First-principles data

We ran RPBE on carborundum (SiC) (F-43m) (sheared along [11-2] on (111), cell otherwise free to relax) and found that its true shear stress τ at γ = 1.4% is 2.06 GPa, its true shear stress τ at γ = 3.5% is 4.96 GPa, its true shear stress τ at γ = 7% is 9.32 GPa, its true shear stress τ at γ = 10.5% is 13.1 GPa, its true shear stress τ at γ = 14% is 16.3 GPa and its true shear stress τ at γ = 17.5% is 19.0 GPa. When an ordered alloy with Te substituting for 1 of 16 Si atoms in elemental silicon (Si) (Fd-3m) (Si15Te (F-43m), uncharged cell, pure shear stress on (111) along [11-2], other stresses zero) is calculated with DFT (r2SCAN), the true shear stress τ at γ = 17.5% is 3.84 GPa, the true shear stress τ at γ = 21% is 4.49 GPa, the true shear stress τ at γ = 24.5% is 5.24 GPa, the true shear stress τ at γ = 28% is 6.04 GPa, the true shear stress τ at γ = 31.5% is 6.74 GPa and the true shear stress τ at γ = 35% is 7.17 GPa. We ran DFT (r2SCAN) on cobalt disilicide (CoSi2) (Fm-3m) (fluorite structure, (001)[110] shear, other stress components relaxed) (remark: past the first instability in r2SCAN) and found that its true shear stress τ at γ = 14% is 11.0 GPa. We ran RPBE on aluminium nitride (AlN) (P63mc) (wurtzite, (0001)[1-100] shear under constant 2 GPa hydrostatic tension, other stress components relaxed, stress and strain relative to the hydrostatic state) and found that its true shear stress τ at γ = 35% is 17.8 GPa. We ran DFT (r2SCAN) on moly disilicide (MoSi2) (I4/mmm) (C11b structure, (010)[100] shear, all other stress components relaxed) and found that its true shear stress τ at γ = 1.4% is 2.85 GPa, its true shear stress τ at γ = 3.5% is 7.09 GPa, its true shear stress τ at γ = 7% is 13.9 GPa, its true shear stress τ at γ = 10.5% is 20.2 GPa and its true shear stress τ at γ = 14% is 25.5 GPa. When Al (Fm-3m) (under a constant hydrostatic pressure of 4 GPa, in shear on (111) along [11-2], other stresses relaxed, stress and strain counted from the hydrostatic state) is calculated with DFT (r2SCAN), the true shear stress τ at γ = 1.4% is 0.67 GPa, the true shear stress τ at γ = 3.5% is 1.64 GPa, the true shear stress τ at γ = 7% is 3.05 GPa, the true shear stress τ at γ = 10.5% is 3.93 GPa and the true shear stress τ at γ = 14% is 4.44 GPa. We ran DFT-PBEsol on zirconium boride (ZrB2) (P6/mmm) (AlB2-type crystal, [0001] shear loading on (11-20), cell otherwise free to relax) and found that its true shear stress τ at γ = 1.4% is 3.73 GPa, its true shear stress τ at γ = 3.5% is 9.28 GPa, its true shear stress τ at γ = 7% is 18.2 GPa, its true shear stress τ at γ = 10.5% is 26.6 GPa, its true shear stress τ at γ = 14% is 34.2 GPa and its true shear stress τ at γ = 17.5% is 40.7 GPa. When Cu (Fm-3m) (under a constant hydrostatic pressure of 4 GPa, in shear on (111) along [11-2], other stresses relaxed, stress and strain counted from the hydrostatic state) is calculated with RPBE, the true shear stress τ at γ = 15.8% is 2.10 GPa and the true shear stress τ at γ = 17.5% is 2.01 GPa. We ran DFT (r2SCAN) on iridium (Ir) (Fm-3m) (sheared along [11-2] on (111) with all other stress components relaxed to a constant 2 GPa hydrostatic tension, stress and strain in excess of their hydrostatic values) and found that its true shear stress τ at γ = 1.4% is 2.90 GPa, its true shear stress τ at γ = 3.5% is 7.07 GPa, its true shear stress τ at γ = 7% is 13.1 GPa and its true shear stress τ at γ = 10.5% is 17.6 GPa. We ran DFT-PBEsol on AlAs (F-43m) (in shear on (111) along [11-2], other stresses relaxed) and found that its true shear stress τ at γ = 21% is 4.23 GPa, its true shear stress τ at γ = 24.5% is 4.53 GPa, its true shear stress τ at γ = 28% is 4.71 GPa, its true shear stress τ at γ = 31.5% is 4.74 GPa, its true shear stress τ at γ = 35% is 4.72 GPa and its true shear stress τ at γ = 38.5% is 4.57 GPa. When GaAs (F-43m) (under a constant hydrostatic pressure of 8 GPa, in shear on (111) along [11-2], other stresses relaxed, stress and strain counted from the hydrostatic state) is calculated with DFT (r2SCAN), the true shear stress τ at γ = 1.4% is 0.54 GPa, the true shear stress τ at γ = 3.5% is 1.32 GPa, the true shear stress τ at γ = 7% is 2.46 GPa, the true shear stress τ at γ = 10.5% is 3.43 GPa, the true shear stress τ at γ = 14% is 4.20 GPa and the true shear stress τ at γ = 17.5% is 4.80 GPa. When trisilicon tetranitride (Si3N4) (P63/m) (isostructural with β-Si3N4, shear plane (0001), shear direction [-12-10], remaining stresses relaxed) is calculated with DFT (r2SCAN), the true shear stress τ at γ = 21% is 22.2 GPa, the true shear stress τ at γ = 24.5% is 26.0 GPa, the true shear stress τ at γ = 28% is 30.1 GPa and the true shear stress τ at γ = 28.9% is 30.7 GPa. When nickel (Ni) (Fm-3m) (sheared along [100] on (001), cell otherwise free to relax) is calculated with RPBE, the true shear stress τ at γ = 17.5% is 4.56 GPa. When an ordered alloy with Si substituting for 1 of 8 Ge atoms in germanium (Ge) (Fd-3m) (Ge7Si (P-43m), uncharged cell, pure shear stress on (111) along [11-2], other stresses zero) is calculated with DFT (r2SCAN), the true shear stress τ at γ = 1.4% is 0.69 GPa, the true shear stress τ at γ = 3.5% is 1.65 GPa, the true shear stress τ at γ = 7% is 3.08 GPa, the true shear stress τ at γ = 10.5% is 4.30 GPa, the true shear stress τ at γ = 14% is 5.15 GPa and the true shear stress τ at γ = 17.5% is 5.79 GPa. We ran DFT (r2SCAN) on W (Im-3m) (under a constant hydrostatic pressure of 4 GPa, in shear on (112) along [-1-11], other stresses relaxed, stress and strain counted from the hydrostatic state) and found that its true shear stress τ at γ = 1.4% is 2.47 GPa, its true shear stress τ at γ = 3.5% is 6.01 GPa, its true shear stress τ at γ = 7% is 11.4 GPa, its true shear stress τ at γ = 10.5% is 15.6 GPa, its true shear stress τ at γ = 14% is 18.6 GPa and its true shear stress τ at γ = 17.5% is 19.6 GPa. We ran RPBE on ZnO (P63mc) (wurtzite structure, in shear on (10-11) along [-12-10], other stresses relaxed) and found that its true shear stress τ at γ = 1.4% is 0.56 GPa, its true shear stress τ at γ = 3.5% is 1.40 GPa, its true shear stress τ at γ = 7% is 2.76 GPa, its true shear stress τ at γ = 10.5% is 4.06 GPa, its true shear stress τ at γ = 14% is 5.30 GPa and its true shear stress τ at γ = 17.5% is 6.40 GPa.